DFT results

1. TiSTe in C2/m: r2SCAN meta-GGA electronic density of states near the Fermi level (within about 0.2 eV) 0.271 states/eV per atom
2. ScNi₄Ga in Cmmm: DFT (PBEsol) volume per atom 13 A^3/atom
3. Ge₂Bi₂S₅ in P3̄m1: GW (G0W0@HSE06) computed energy band gap 1.0 eV
4. ordered In₀.₈Ga₀.₂As₀.₂Sb₀.₈ in Imm2, at 3 GPa: r2SCAN meta-GGA (remark: without LO-TO splitting) highest optical phonon frequency at Γ 222 cm-1
5. 1T-PdS2 in P-3m1: DFT-LDA electronic density of states near the Fermi level (within about 0.4 eV) 0.345 states/eV per atom
6. BaAgGe in P6̄m2: r2SCAN meta-GGA formation enthalpy -0.4 eV/atom
7. IrPtGe₄ in P4/mmm: r2SCAN meta-GGA formation enthalpy -0.3 eV/atom
8. SrIn₂Se₄ in I422: DFT (PBEsol) lowest zone-centre optic mode frequency (negative when imaginary) 42.86 cm-1, average high-frequency dielectric constant 7.369, mean long-wavelength refractive index 2.715, optical birefringence (extraordinary minus ordinary) 0.439